* TaZr2CGe2 (P3m1): PET-OMAD-S (machine-learned potential) volume 19 Å^3/atom
* MoGe (P213): GGA-PBE crystallographic density Dx 8.971 g/cm3, average nearest-neighbor distance 2.506 Å, lattice parameter along the a axis 4.998 Å, mean distance d_avg of the 13 nearest atoms from the Mo site 2.859 Å
* ordered Cd0.5Zn0.5O (P-6m2): GGA-PBE volume 14 Å^3/atom
* Nb2CoFeS2 (Pm): GGA-PBE E_form -0.4 eV/atom
* PbSnSe2Te (R3m): rVV10 E_form -0.3 eV/atom
* Cd3F2Br2Cl2 (Fmmm), under uniaxial strain of +1% in the [001] direction: CHGNet 0.3.0 (machine-learned potential) strain energy 0.376 meV atom⁻¹, longitudinal stress in uniaxial tension (+) or compression (−) 0.456 GPa
* KZnLaH6 (P3m1), under +1.5% shear between [0001] and [1-100]: GGA-PBEsol calculated energy band gap 1.3 eV
* TiMoN2 (Pmm2): DFT-LDA mean density of states in a window of roughly ±0.2 eV centred on EF 0.086 states/eV per atom
* MgZnSe2 (P63mc), +2.4% biaxial strain in the (0001) plane: PBE0@PBE calculated energy band gap 3.2 eV
* Na6SbBi (P-6m2): SevenNet-0 (machine-learned potential) E_form -0.4 eV/atom
* Pb2SnTiO6 (P4/mmm): SevenNet-0 (machine-learned potential) E_form -1.9 eV/atom
* wurtzite silicon carbide: r²SCAN reciprocal of the direction-averaged inverse hole effective mass 0.703 mₑ [experimental value: SiC (6H, P63mc): hole mass 1 m_e]